Computed values

Experimentally, SrTm2S4 (Pnma) has a density of 5.58 g/cm³ (CaFe2O4 type, X-ray density). Within r2SCAN meta-GGA, SrTm2S4 in Pnma is found to have a shear modulus of 38.0 GPa, a Young's modulus of 96.4 GPa, a Poisson ratio of 0.27, a density of 5.53 g/cm³, a hydrostatic bulk modulus of 68.4 GPa and a universal anisotropy index of 0.16.